Computed values

CrAuS2 (R-3m), (10-11) slab, outermost layer half a plane of Cr, subsurface S; r²SCAN; energy separation of unfilled surface states below the conduction-band bottom: 0.71 eV; direction-averaged surface stress (tensile positive): -0.1 N/m
PdSe2 (P21/c), Cl on Se's site; r2SCAN+rVV10 with HSE06 band edges (remark: further charges may be stable); (0/-1) CTL above the VBM: 0.71 eV; (0/-1) CTL below the CBM: 0.33 eV